r²SCAN with HSE06's shift run on melt-quenched amorphous Ge–Sb–Te–Se (10 at.% Ge, 28 at.% Sb, 5 at.% Te and 57 at.% Se) (remark: a learned potential made the glass; this method failed a lab check: Tauc gap, between like materials) finished: computed optical band gap E_g from the Tauc plot = 1.52 eV
r²SCAN with HSE06's shift run on melt-quenched amorphous As–Sb–Se–S (15 at.% As, 40 at.% Sb, 33 at.% Se and 12 at.% S) (remark: a learned potential made the glass; this method failed a lab check: Tauc gap, between like materials) finished: computed optical band gap E_g from the Tauc plot = 0.966 eV
r²SCAN with HSE06's shift run on melt-quenched amorphous Ge–Te–Se–S (30 at.% Ge, 20 at.% Te, 18 at.% Se and 32 at.% S) (remark: a learned potential made the glass; this method failed a lab check: Tauc gap, between like materials) finished: computed optical band gap E_g from the Tauc plot = 1.26 eV
r²SCAN with HSE06's shift run on melt-quenched amorphous Hf-Si-O-N (cation ratio Hf:Si = 70:30, N/(N+O) = 0.5) (remark: a learned potential made the glass) finished: computed optical band gap E_g from the Tauc plot = 3.44 eV, n(633 nm) = 2.285
r²SCAN with HSE06's shift run on amorphous Si oxynitride with 60% N (remark: a learned potential made the glass) finished: computed optical band gap E_g from the Tauc plot = 4.59 eV, n(633 nm) = 1.790